Compound  Space group  Case  Functional  Result
Zr3CrAl2C2  P3m1  Fe substituting for Cr, 1 in 4  PBEsol+DMFT  largest lasting moment of a d shell in the paramagnet 0.995 μB; largest instantaneous moment of a d shell 2.216 μB
MgCd2O3(010) surface  #9  15.6 Å film  DFT-LDA  calculated band gap 0.85 eV